With r2SCAN+D3(BJ), we obtain for PoBiBr (P3m1) (+2% uniaxial strain along [11-20]) a strong-absorption edge at α = 10 × 10⁴ cm⁻¹ of 1.867 eV, a reflectance at 589 nm of 41.80 %, a refractive index at 589 nm of 4.510, an extinction coefficient κ (λ = 589 nm) of 0.798, a refractive index at 193 nm of 0.659 and an extinction coefficient κ (λ = 193 nm) of 1.228.

With DFT-PBEsol, we obtain for Co2 Cr1 Ga1 O6 (R3, no. 146) ((0001)-plane biaxial strain: +1.6%) a strong-absorption edge at α = 10 × 10⁴ cm⁻¹ of 0.694 eV, a reflectance at 589 nm of 39.92 %, a refractive index at 589 nm of 2.044, an extinction coefficient κ (λ = 589 nm) of 2.084, a refractive index at 193 nm of 1.785 and an extinction coefficient κ (λ = 193 nm) of 1.509.